Task: estimate the SOGGA result for Na$_5$PS (P4/mmm).
Answer: elastic constant C33 43.34 GPa, elastic constant C44 26.05 GPa, Poisson's ratio (Hill average) 0.224, longitudinal speed of sound in a polycrystal 5.326 km/s, transverse speed of sound in a polycrystal 3.176 km/s and elastic Debye temperature 375.4 K

Task: estimate the SCAN result for ScAuZnAl (F-43m).
Answer: calculated band gap 0.00 eV

Task: estimate the WC result for HfPd$_6$Zn (P4/mmm).
Answer: calculated band gap 0.00 eV

Task: estimate the DFT (PBEsol) result for AcAgOS (P4/nmm) (remark: without LO-TO splitting).
Answer: highest zone-center phonon frequency 441 cm-1